Calculated properties

| Formula | Symmetry | Functional | Result |
|---|---|---|---|
| Mg5Au6Al | Immm | r²SCAN | Au 5d PDOS per atom integrated over occupied states 9.8; DOS-weighted average of E − E_F over occupied Au 5d states -5.24 eV; Al 3p PDOS per atom integrated over occupied states 2.9; DOS-weighted average of E − E_F over occupied Al 3p states -4.24 eV |
| Rh2Al5 | P6_3/mmc | r²SCAN | Rh 4d PDOS per atom integrated over occupied states 8.5; DOS-weighted average of E − E_F over occupied Rh 4d states -3.56 eV; Al 3p PDOS per atom integrated over occupied states 2.1; DOS-weighted average of E − E_F over occupied Al 3p states -4.28 eV |
| Ca3Tl | Fm-3m | r²SCAN | Tl 6s PDOS per atom integrated over occupied states 1.7; DOS-weighted average of E − E_F over occupied Tl 6s states -6.69 eV; Tl 6p PDOS per atom integrated over occupied states 3.9; DOS-weighted average of E − E_F over occupied Tl 6p states -1.54 eV |
| Ta6Al7 | R-3m | r²SCAN | Ta 5d PDOS per atom integrated over occupied states 4.1; DOS-weighted average of E − E_F over occupied Ta 5d states -2.31 eV; Al 3p PDOS per atom integrated over occupied states 2.3; DOS-weighted average of E − E_F over occupied Al 3p states -4.32 eV |
| YPaN2Se | I4mm | r²SCAN | N 2p PDOS per atom integrated over occupied states 3.8; DOS-weighted average of E − E_VBM over occupied N 2p states -2.24 eV; Se 4p PDOS per atom integrated over occupied states 4.7; DOS-weighted average of E − E_VBM over occupied Se 4p states -1.68 eV |
| Fe3Pd2Pt | Cmmm | r²SCAN | Fe 3d PDOS per atom integrated over occupied states 6.5; DOS-weighted average of E − E_F over occupied Fe 3d states -3.24 eV; Pd 4d PDOS per atom integrated over occupied states 9.3; DOS-weighted average of E − E_F over occupied Pd 4d states -3.53 eV; Pt 5d PDOS per atom integrated over occupied states 9.1; DOS-weighted average of E − E_F over occupied Pt 5d states -3.72 eV |
| Pd6PtAu5 | Immm | r²SCAN | Pd 4d PDOS per atom integrated over occupied states 9.4; DOS-weighted average of E − E_F over occupied Pd 4d states -2.14 eV; Pt 5d PDOS per atom integrated over occupied states 9.0; DOS-weighted average of E − E_F over occupied Pt 5d states -2.56 eV; Au 5d PDOS per atom integrated over occupied states 9.7; DOS-weighted average of E − E_F over occupied Au 5d states -3.98 eV |
| Y4Te2SeS4 | C2/m | r2SCAN+rVV10 | Y 4d PDOS per atom integrated over occupied states 1.8; Te 5s PDOS per atom integrated over occupied states 1.8; DOS-weighted average of E − E_VBM over occupied Te 5s states -10.36 eV; Te 5p PDOS per atom integrated over occupied states 4.2; DOS-weighted average of E − E_VBM over occupied Te 5p states -2.00 eV; Se 4p PDOS per atom integrated over occupied states 4.8 |
| Hf2Ni2Pt | P4/mbm | r²SCAN | Hf 5d PDOS per atom integrated over occupied states 3.1; DOS-weighted average of E − E_F over occupied Hf 5d states -2.79 eV; Ni 3d PDOS per atom integrated over occupied states 8.8; DOS-weighted average of E − E_F over occupied Ni 3d states -2.32 eV; Pt 5d PDOS per atom integrated over occupied states 8.9; DOS-weighted average of E − E_F over occupied Pt 5d states -3.58 eV |
| LaRuAsN | P4/nmm | r²SCAN | As 4s PDOS per atom integrated over occupied states 1.3; DOS-weighted average of E − E_F over occupied As 4s states -12.09 eV; As 4p PDOS per atom integrated over occupied states 2.9; DOS-weighted average of E − E_F over occupied As 4p states -5.14 eV; N 2p PDOS per atom integrated over occupied states 4.0; DOS-weighted average of E − E_F over occupied N 2p states -3.71 eV |
| HfNiPdSn | F-43m | r²SCAN | Hf 5d PDOS per atom integrated over occupied states 3.1; DOS-weighted average of E − E_F over occupied Hf 5d states -3.04 eV; Ni 3d PDOS per atom integrated over occupied states 8.9; DOS-weighted average of E − E_F over occupied Ni 3d states -1.87 eV; Pd 4d PDOS per atom integrated over occupied states 9.3; DOS-weighted average of E − E_F over occupied Pd 4d states -4.07 eV |
| Ag2Hg2Te3O12 | P2_1/c | r²SCAN | Ag 4d PDOS per atom integrated over occupied states 9.9; DOS-weighted average of E − E_VBM over occupied Ag 4d states -1.19 eV; Hg 5d PDOS per atom integrated over occupied states 9.8; DOS-weighted average of E − E_VBM over occupied Hg 5d states -5.72 eV; Te 5s PDOS per atom integrated over occupied states 0.7; DOS-weighted average of E − E_VBM over occupied Te 5s states -10.83 eV |
| Ti2CTe2 | P-3m1 | r2SCAN+rVV10 | Ti 3d PDOS per atom integrated over occupied states 2.8; DOS-weighted average of E − E_F over occupied Ti 3d states -2.53 eV; C 2p PDOS per atom integrated over occupied states 3.4; DOS-weighted average of E − E_F over occupied C 2p states -3.35 eV; Te 5s PDOS per atom integrated over occupied states 1.9; DOS-weighted average of E − E_F over occupied Te 5s states -11.47 eV |
| Ti8Au2C3N3 | P-3m1 | r²SCAN | N 2p PDOS per atom integrated over occupied states 4.2; DOS-weighted average of E − E_F over occupied N 2p states -5.43 eV |
| Y5ScAu6 | Immm | r²SCAN | Y 4d PDOS per atom integrated over occupied states 2.2; DOS-weighted average of E − E_F over occupied Y 4d states -2.62 eV; Sc 3d PDOS per atom integrated over occupied states 1.8; DOS-weighted average of E − E_F over occupied Sc 3d states -2.31 eV; Au 5d PDOS per atom integrated over occupied states 9.6; DOS-weighted average of E − E_F over occupied Au 5d states -5.06 eV |
| LaAgTa2O7 | I-4m2 | r²SCAN | Ta 5d PDOS per atom integrated over occupied states 2.3; DOS-weighted average of E − E_VBM over occupied Ta 5d states -4.73 eV; O 2p PDOS per atom integrated over occupied states 4.9; DOS-weighted average of E − E_VBM over occupied O 2p states -3.36 eV |
| YAu4Bi | F-43m | r²SCAN | Bi 6p PDOS per atom integrated over occupied states 3.6; DOS-weighted average of E − E_F over occupied Bi 6p states -3.09 eV |
| ThZn4Ga3 | P4/mmm | r²SCAN | Th 6d PDOS per atom integrated over occupied states 3.0; DOS-weighted average of E − E_F over occupied Th 6d states -2.80 eV; Th 5f PDOS per atom integrated over occupied states 0.5; DOS-weighted average of E − E_F over occupied Th 5f states -1.52 eV; Zn 3d PDOS per atom integrated over occupied states 9.9; DOS-weighted average of E − E_F over occupied Zn 3d states -7.77 eV |
| La8AuGe5 | I-4 | r²SCAN | La 5d PDOS per atom integrated over occupied states 2.0; DOS-weighted average of E − E_F over occupied La 5d states -1.82 eV; La 4f PDOS per atom integrated over occupied states 0.1; DOS-weighted average of E − E_F over occupied La 4f states -1.26 eV; Au 5d PDOS per atom integrated over occupied states 9.5; DOS-weighted average of E − E_F over occupied Au 5d states -4.98 eV |
| MgMnCl4 | R-3m | r2SCAN+U+rVV10 | Mn 3d PDOS per atom integrated over occupied states 5.2; DOS-weighted average of E − E_VBM over occupied Mn 3d states -2.82 eV; Cl 3p PDOS per atom integrated over occupied states 5.7; DOS-weighted average of E − E_VBM over occupied Cl 3p states -2.62 eV |
| Rh4Zn3Ge | P4/mmm | r²SCAN | Rh 4d PDOS per atom integrated over occupied states 8.6; DOS-weighted average of E − E_F over occupied Rh 4d states -2.41 eV; Zn 3d PDOS per atom integrated over occupied states 10; DOS-weighted average of E − E_F over occupied Zn 3d states -7.06 eV; Ge 4s PDOS per atom integrated over occupied states 1.4; DOS-weighted average of E − E_F over occupied Ge 4s states -9.80 eV |
| Na2Cr(CO3)(PO4) | P2_1/m | r2SCAN+U | Cr 3d PDOS per atom integrated over occupied states 4.1; DOS-weighted average of E − E_VBM over occupied Cr 3d states -1.88 eV; C 2p PDOS per atom integrated over occupied states 1.4; DOS-weighted average of E − E_VBM over occupied C 2p states -6.10 eV; P 3p PDOS per atom integrated over occupied states 1.1; DOS-weighted average of E − E_VBM over occupied P 3p states -5.58 eV |
| Ag5Sb | C2/m | r²SCAN | Ag 4d PDOS per atom integrated over occupied states 9.9; DOS-weighted average of E − E_F over occupied Ag 4d states -4.93 eV; Sb 5s PDOS per atom integrated over occupied states 1.8; DOS-weighted average of E − E_F over occupied Sb 5s states -9.54 eV; Sb 5p PDOS per atom integrated over occupied states 3.9; DOS-weighted average of E − E_F over occupied Sb 5p states -3.70 eV |
| Na2Ra2UO2S4 | P-1 | r²SCAN | S 3p PDOS per atom integrated over occupied states 5.0; DOS-weighted average of E − E_VBM over occupied S 3p states -0.99 eV |